Within LDA on r2SCAN+rVV10 geometries, (001)-oriented polar orthorhombic Hf<sub>0.5</sub>Zr<sub>0.5</sub>O<sub>2</sub> (space group Pca2_1) between short-circuited titanium-terminated TiN(111) electrodes (8 cation planes thick, ordered alloy, rock-salt TiN strained to fit the film, single domain, polarization counted from cubic fluorite, with Ge in place of all the outermost cations at its top interface, at the top electrode) (remark: the same calculation in r2SCAN+rVV10 missed its lab check; an interface reacted; includes any change in the interface's bonding) is found to have a change in the interfacial barrier E<sub>C</sub> − E<sub>F</sub> on ferroelectric switching (P away from minus toward the electrode) of 0.58 eV.
Within PBEsol on r2SCAN+rVV10 geometries, (001)-oriented polar orthorhombic Hf<sub>0.5</sub>Zr<sub>0.5</sub>O<sub>2</sub> (space group Pca2_1) between short-circuited oxygen-terminated IrO<sub>2</sub>(100) electrodes (8 cation planes thick, ordered alloy, rutile IrO2 strained to fit the film, abrupt single-domain model, polarization counted from cubic fluorite, with 1 O added for each outermost cation at its top interface, at the bottom electrode) (remark: the same calculation in r2SCAN+rVV10 missed its lab check; carriers spilled into the film in r2SCAN+rVV10, so barriers and fields reflect a pinned band edge, not the interface; includes any change in the interface's bonding) is found to have a change in the interfacial barrier E<sub>C</sub> − E<sub>F</sub> on ferroelectric switching (P away from minus toward the electrode) of 1.73 eV.
a shorted capacitor of polar (Pca21) Hf0.5Zr0.5O2 (001) between Ta-ended TaN(111) electrodes (8 cation planes thick, ordered alloy, rock-salt TaN strained to fit the film, abrupt single-domain model, polarization counted from cubic fluorite, with 1/2 O removed and 1/2 F added for each outermost cation at its top interface, at the top electrode) was studied in PBEsol with a finer k-mesh on r2SCAN+rVV10 geometries (remark: the same calculation in r2SCAN+rVV10 missed its lab check; an electrode reconstructed; includes any change in the interface's bonding), where its change in the interfacial barrier E<sub>C</sub> − E<sub>F</sub> on ferroelectric switching (P away from minus toward the electrode) equals -0.34 eV.
Within PBEsol with a finer k-mesh on r2SCAN+rVV10 geometries, a shorted capacitor of polar (Pca21) Hf0.5Zr0.5O2 (001) between RuAl(110) electrodes (8 cation planes thick, ordered alloy, CsCl-type RuAl strained to fit the film, abrupt single-domain model, polarization counted from cubic fluorite, with 1/2 H added for each outermost cation at its top interface, at the top electrode) (remark: the same calculation in r2SCAN+rVV10 missed its lab check; includes any change in the interface's bonding) is found to have a change in the interfacial barrier E<sub>C</sub> − E<sub>F</sub> on ferroelectric switching (P away from minus toward the electrode) of -0.41 eV.
Within RPBE on r2SCAN+rVV10 geometries, a ferroelectric o-phase (Pca21) Hf<sub>0.5</sub>Zr<sub>0.5</sub>O<sub>2</sub> (001) layer between two grounded Mo (110) contacts (8 cation planes thick, ordered alloy, bcc Mo strained to fit the film, abrupt single-domain model, polarization counted from cubic fluorite, with 1/2 O removed for each outermost cation at its top interface, at the top electrode) (remark: the same calculation in r2SCAN+rVV10 missed its lab check; includes any change in the interface's bonding) is found to have a change in the interfacial barrier E<sub>C</sub> − E<sub>F</sub> on ferroelectric switching (P away from minus toward the electrode) of 0.35 eV.
a ferroelectric o-phase (Pca21) ZrO<sub>2</sub> (001) layer between two grounded Mo (110) contacts (8 cation planes thick, bcc Mo strained to fit the film, abrupt single-domain model, polarization counted from cubic fluorite, with 1/2 O removed and 1/2 F added for each outermost cation at its top interface, at the bottom electrode) was studied in PBEsol with a finer k-mesh on r2SCAN+rVV10 geometries (remark: the same calculation in r2SCAN+rVV10 missed its lab check; includes any change in the interface's bonding), where its change in the interfacial barrier E<sub>C</sub> − E<sub>F</sub> on ferroelectric switching (P away from minus toward the electrode) equals 0.00 eV.
(001)-oriented polar orthorhombic Hf<sub>0.5</sub>Zr<sub>0.5</sub>O<sub>2</sub> (space group Pca2_1) between short-circuited oxygen-terminated RuO<sub>2</sub>(100) electrodes (8 cation planes thick, ordered alloy, rutile RuO2 strained to fit the film, abrupt single-domain model, polarization counted from cubic fluorite, with 1 O added for each outermost cation at its top interface, at the bottom electrode) was studied in PBEsol on r2SCAN+rVV10 geometries (remark: the same calculation in r2SCAN+rVV10 missed its lab check; carriers spilled into the film in r2SCAN+rVV10, so barriers and fields reflect a pinned band edge, not the interface; sensitive to spin; includes any change in the interface's bonding), where its change in the interfacial barrier E<sub>C</sub> − E<sub>F</sub> on ferroelectric switching (P away from minus toward the electrode) equals 1.42 eV.
FE Hf<sub>0.5</sub>Zr<sub>0.5</sub>O<sub>2</sub>(111) (Pca2_1) between (111)-oriented rhodium plates with no voltage across them (6 cation planes thick, ordered alloy, fcc Rh strained to fit the film, abrupt single-domain model, polarization counted from cubic fluorite, with 1 O added for each outermost cation at its top interface, at the bottom electrode) was studied in LDA on r2SCAN+rVV10 geometries (remark: the same calculation in r2SCAN+rVV10 missed its lab check; includes any change in the interface's bonding), where its change in the interfacial barrier E<sub>C</sub> − E<sub>F</sub> on ferroelectric switching (P away from minus toward the electrode) equals 0.01 eV.